Simulation summary

compound & system & theory & remark & result \\
\hline
InGaZnO$_{4}$ (amorphous) & O atom (bonded to 1 In, 1 Ga and 1 Zn; 2.46 Å from the defect) at an O vacancy holding one H (charge +1; as H on metal; the missing O was bonded to 2 Ga and 1 Zn; nearest metals Zn at 2.2 Å, Ga at 2.2 Å, Ga at 2.4 Å, Zn at 2.8 Å and Ga at 3.2 Å) & LAK on r²SCAN geometries & such values missed their lab check; a learned potential made the glass & NQCC C_Q for ¹⁷O 4.86 MHz \\
a-InGaZnO (In:Ga:Zn = 2:2:1) & O atom (bonded to 2 In and 1 Ga at 1.86 to 2.13 Å), quenched sample no. 7, free of defects & LAK on r²SCAN geometries & such values missed their lab check; a learned potential made the glass & NQCC C_Q for ¹⁷O 5.42 MHz \\
a-InGaZnO (In:Ga:Zn = 3:1:2) & O atom (bonded to 3 In; to 4 In without the defect; 2.96 Å from the defect) at interstitial H (charge -1; as a hydroxyl; nearest metals Zn at 2.4 Å, Zn at 2.4 Å, In at 2.6 Å, In at 2.7 Å and In at 2.9 Å) & DFT-r2SCAN & such values missed their lab check; a learned potential made the glass; the structure isn't a minimum in HSE06; it may ionize in a larger cell; metals trap two of the electrons, and in HSE06 such forms are almost never as stable as charge +1; includes a lasting rearrangement of the glass & NQCC C_Q for ¹⁷O 5.12 MHz; asymmetry parameter η of the electric field gradient tensor 0.55 \\
a-InGaZnO (In:Ga:Zn = 4:2:3) & O atom (bonded to 3 In; 2.61 Å from the defect) at an O vacancy holding two H (charge +2; as one H on metal and a hydroxyl; the missing O was bonded to 2 In and 2 Ga; nearest metals Ga at 1.8 Å, Ga at 2.2 Å, In at 2.4 Å, In at 2.5 Å and Zn at 3.5 Å) & HSE06 on r²SCAN geometries & such values missed their lab check; a learned potential made the glass & NQCC C_Q for ¹⁷O 5.68 MHz \\
a-InGaZnO (In:Ga:Zn = 1:3:2) & O atom (bonded to 1 Ga and 2 Zn; to 2 Ga and 2 Zn without the defect; 2.86 Å from the defect) at an O vacancy (charge +2; the missing O was bonded to 3 Ga; nearest metals Ga at 1.7 Å, Ga at 1.9 Å, Zn at 3.1 Å, Zn at 3.3 Å and Ga at 3.4 Å) & DFT-r2SCAN & such values missed their lab check; a learned potential made the glass; includes a lasting rearrangement of the glass & NQCC C_Q for ¹⁷O 4.52 MHz; asymmetry parameter η of the electric field gradient tensor 0.72 \\
a-InGaZnO (In:Ga:Zn = 3:1:1) & O atom (bonded to 4 In; 2.85 Å from the defect) at interstitial H (charge +1; as a hydroxyl; nearest metals Zn at 2.4 Å, Zn at 2.4 Å, In at 2.6 Å, Zn at 2.8 Å and Zn at 2.9 Å) & DFT-r2SCAN & such values missed their lab check; a learned potential made the glass & NQCC C_Q for ¹⁷O 2.54 MHz; asymmetry parameter η of the electric field gradient tensor 0.87 \\
a-InGaZnO (In:Ga:Zn = 2:1:2) & O atom (of a hydroxyl; neighbours Zn at 1.90 Å (which has 4 O), In at 2.10 Å (6 O); H at 1.011 Å; 1.01 Å from the defect) at interstitial H (charge -1; as a hydroxyl; nearest metals Zn at 2.3 Å, Zn at 2.4 Å, In at 2.5 Å, In at 2.7 Å and In at 3.3 Å) & DFT-r2SCAN & such values missed their lab check; a learned potential made the glass; metals trap two of the electrons, and in HSE06 such forms are almost never as stable as charge +1; includes a lasting rearrangement of the glass & NQCC C_Q for ¹⁷O 3.97 MHz; asymmetry parameter η of the electric field gradient tensor 0.58 \\
amorphous In-Ga oxide (In:Ga = 3:1) & O atom (bonded to 3 In and 1 Ga; 3.06 Å from the defect) at an O vacancy holding two H (charge +2; as one H on metal and a hydroxyl; the missing O was bonded to 1 In and 2 Ga; nearest metals Ga at 1.7 Å, Ga at 2.2 Å, In at 2.4 Å, In at 3.2 Å and Ga at 3.4 Å) & LAK on r²SCAN geometries & such values missed their lab check; a learned potential made the glass; includes a lasting rearrangement of the glass & NQCC C_Q for ¹⁷O 1.17 MHz \\
amorphous ternary oxide containing gallium and zinc in a mole ratio of 2 to 1 & O atom (neighbours Ga at 1.86 Å (which has 4 O), Ga at 1.91 Å (5 O), Ga at 1.98 Å (4 O); 2.23 Å from the defect) at an O vacancy holding one H (charge +1; as H on metal; the missing O was bonded to 3 Ga; nearest metals Ga at 1.8 Å, Ga at 2.0 Å, Ga at 2.3 Å, Zn at 3.2 Å and Ga at 3.3 Å) & HSE06 on r²SCAN geometries & such values missed their lab check; a learned potential made the glass & NQCC C_Q for ¹⁷O 6.00 MHz; asymmetry parameter η of the electric field gradient tensor 0.53 \\
amorphous In-Zn oxide (In:Zn = 1:1) & O atom (bonded to 2 In and 2 Zn; 3.41 Å from the defect) at an O vacancy holding one H (charge +1; as H on metal; the missing O was bonded to 1 In and 3 Zn; nearest metals Zn at 1.9 Å, In at 1.9 Å, Zn at 2.1 Å, Zn at 2.6 Å and Zn at 3.3 Å) & LAK on r²SCAN geometries & such values missed their lab check; a learned potential made the glass & NQCC C_Q for ¹⁷O 1.29 MHz \\
a-InGaZnO (In:Ga:Zn = 5:1:3) & O atom (bonded to 4 In; 2.37 Å from the defect) at interstitial H (charge +1; as a hydroxyl; nearest metals Zn at 2.4 Å, In at 2.5 Å, In at 2.8 Å, In at 3.0 Å and In at 3.1 Å) & DFT-r2SCAN & such values missed their lab check; a learned potential made the glass & NQCC C_Q for ¹⁷O -2.42 MHz; asymmetry parameter η of the electric field gradient tensor 0.72 \\
amorphous In-Zn oxide (In:Zn = 1:3) & O atom (neighbours Zn at 2.06 Å (which has 3 O), Zn at 2.08 Å (4 O), Zn at 2.09 Å (5 O), In at 2.14 Å (5 O); 2.6 Å from the defect) at an O vacancy holding one H (charge +1; as H on metal; the missing O was bonded to 1 In and 3 Zn; nearest metals Zn at 2.0 Å, Zn at 2.0 Å, In at 2.4 Å, Zn at 2.4 Å and Zn at 3.2 Å) & HSE06 on r²SCAN geometries & such values missed their lab check; a learned potential made the glass & NQCC C_Q for ¹⁷O 5.22 MHz; asymmetry parameter η of the electric field gradient tensor 0.56 \\